Calculated properties

When silver tetrafluoroaurate [I4/mcm, tetragonal] (cell parameters taken from NaAuF<sub>4</sub>) is calculated with DFT (PBE), the mean distance from the Ag site to its 8 nearest neighbours is 2.509 Å.